Simulation summary

crystal, system, method, remark, C_Q (e²qQ/h) of ⁷¹Ga [MHz]
amorphous InGaZnO4 with a low mass density of 5.53 g cm⁻³, "Ga atom (bonded to 4 O; 2.89 Å from the defect) at an O vacancy holding one H (charge +1; as H on metal; the missing O was bonded to 2 In and 1 Ga; nearest metals In at 2.0 Å, In at 2.2 Å, Ga at 2.9 Å, Ga at 3.1 Å and Zn at 3.2 Å)", LAK on r2SCAN geometries, such values missed their lab check; a learned potential made the glass, 14.5
amorphous phase of In-Ga-Zn-O with 1:3:2 cation stoichiometry, "Ga atom (bonded to 4 O; 3.95 Å from the defect) at an O vacancy (charge 0; the missing O was bonded to 2 In and 1 Ga; nearest metals Ga at 1.6 Å, In at 1.7 Å, In at 2.2 Å, Zn at 2.7 Å and Ga at 2.7 Å)", HSE06 on r2SCAN geometries, such values missed their lab check; a learned potential made the glass, 18.8
non-crystalline In-Ga oxide of metal composition In:Ga = 1:5, "Ga atom (bonded to 4 O; to 5 O without the defect; 3.82 Å from the defect) at interstitial H (charge +1; as a hydroxyl; nearest metals Ga at 2.3 Å, Ga at 2.4 Å, Ga at 2.5 Å, Ga at 2.8 Å and Ga at 3.4 Å)", LAK on r2SCAN geometries, "such values missed their lab check; a learned potential made the glass; includes a lasting rearrangement of the glass; the sign means little, as η is near 1", 23.8
amorphous phase of In-Ga-Zn-O with 3:1:2 cation stoichiometry, "Ga atom (bonded to 5 O at 1.81 to 2.06 Å), defect-free quenched configuration #7", HSE06 on r2SCAN geometries, such values missed their lab check; a learned potential made the glass, -13.7
amorphous phase of In-Ga-Zn-O with 3:1:1 cation stoichiometry, "Ga atom (bonded to 5 O; to 4 O without the defect; 2.46 Å from the defect) at an O vacancy holding two H (charge +2; as one H on metal and a hydroxyl; the missing O was bonded to 1 In and 3 Zn; nearest metals In at 2.0 Å, Zn at 2.1 Å, Zn at 2.3 Å, Zn at 2.8 Å and Zn at 3.1 Å)", LAK on r2SCAN geometries, such values missed their lab check; a learned potential made the glass, -14.4
non-crystalline Ga-Zn oxide of metal composition Ga:Zn = 2:1, "Ga atom (bonded to 4 O at 1.83 to 1.95 Å), defect-free quenched configuration #1", LAK on r2SCAN geometries, "such values missed their lab check; a learned potential made the glass; the sign means little, as η is near 1", 20.3
amorphous phase of In-Ga-Zn-O with 1:1:2 cation stoichiometry, "Ga atom (bonded to 4 O; 3.65 Å from the defect) at an O vacancy holding one H (charge -1; as H on metal; the missing O was bonded to 2 Ga and 1 Zn; nearest metals In at 1.8 Å, Zn at 2.1 Å, Ga at 2.7 Å, In at 3.0 Å and Ga at 3.1 Å)", HSE06 on r2SCAN geometries, "such values missed their lab check; a learned potential made the glass; it may ionize in a larger cell; metals trap two of the electrons, and in HSE06 such forms are almost never as stable as charge +1", -34.0
amorphous Ga2O3, "Ga atom (bonded to 5 O; 2.91 Å from the defect) at an O vacancy holding one H (charge -1; as H on metal; the missing O was bonded to 3 Ga; nearest metals Ga at 1.3 Å, Ga at 1.6 Å, Ga at 2.6 Å, Ga at 3.5 Å and Ga at 3.5 Å)", LAK on r2SCAN geometries, "such values missed their lab check; a learned potential made the glass; metals trap two of the electrons, and in HSE06 such forms are almost never as stable as charge +1", 19.9